{"compound": "C on Si's site near the interface of nitrided SiO2 on 4H-SiC(11-20)", "system": "0.9 Å into the 4H-SiC from interface 2, at a site bonded to 1 C + 2 N + 1 O", "method": "HISS", "remark": "one site in one model; the same calculation in HSE06 missed its lab check", "thermodynamic charge-state transition energy (+1/0) measured from the valence band top of 4H-SiC [eV]": 0.31}